First-principles data

| crystal | symmetry | case | functional | remark | result |
|---|---|---|---|---|---|
| Sc2TaC2 | C2/c | - | the Boltzmann equation for a metal (r2SCAN, scaled by Ziman's formula, with PBEsol's spin-orbit correction) | - | phonon-limited resistivity at 77 K from the Ziman formula (r2SCAN, including any spin-orbit correction) 2.16 μΩ cm |
| Co4MnS8 | C2/m | - | time-dependent r2SCAN | - | main EELS peak energy (TDDFT) 23.5 eV |
| β-FeB(211) surface | - | - | r²SCAN | - | surface energy σ 2.41 J m-2 |
| ZrOTe | P4/nmm | - | r2SCAN+rVV10 | - | B_0 56 GPa |
| Zn(N3)2 | C2 | - | r2SCAN, of the electrons alone, at long wavelengths | - | birefringence magnitude 0.409; index of refraction 1.710 |
| La2TeS2(01-11) surface | P-3m1 | - | r2SCAN+rVV10 | - | surface energy σ 0.58 J m-2 |
| Zn3BeTe4 | P-43m | - | r2SCAN0 | - | static ε_r 9.2 |
| rock-salt ScS | Fm-3m | - | GGA-PBEsol | - | G-modulus 58 GPa; E-modulus 149 GPa |
| Pr3SbTe2 | Immm | wavelength: 633, thickness: 10 | PBEsol, from the optical spectrum | - | free-carrier plasma energy 4.69 eV |
| PbLa4Se3 | I4/mmm | - | the Boltzmann equation for a metal (on r2SCAN's electron-phonon coupling, with PBEsol's spin-orbit correction) | - | conduction-electron mean free path at room temperature calculated with r2SCAN plus any correction for spin-orbit interaction 7.2 nm; r2SCAN electron-phonon resistivity at room temperature, SOC-corrected where applicable 35.41 μΩ cm; r2SCAN resistivity of a square wire of width 8 nm at room temperature, including any spin-orbit correction 57.9 μΩ cm; r2SCAN Drude scattering time τ of electrons at room temperature, including any SOC correction 12.5 fs; ρ_max/ρ_min over crystal directions 1.11; ρ_ph(300 K) along the most conductive axis 34.23 μΩ cm |
| chalcopyrite ZnSiAs2 | I-42d | - | HSE06 with spin-orbit coupling | - | m*_DOS,e (n side) 0.68 m_e; calculated smallest vertical gap relative to the band gap E_g 0.00 eV |
| Nb2Ru5SiB2 | P4/mbm | - | r²SCAN | - | G-modulus 163 GPa; E-modulus 413 GPa |
| Y4NiAu3 | Pmm2 | - | r2SCAN with spin-orbit coupling | - | r2SCAN mean spin splitting at E_F 71 meV |
| CsAgThS3 | Cmcm | (041) surface | r2SCAN+rVV10 | - | surface energy σ 0.52 J m-2 |
| HoNi2B | P6422 | - | r2SCAN+rVV10 | - | density 9.34 g/cm3; energy relative to competing phases 19 meV per atom; density of states at the Fermi level 0.29 per eV per atom |
| PaPt2Al | Fm-3m | (210) surface | r²SCAN | perhaps lowered by a distortion | surface energy σ 1.05 J m-2 |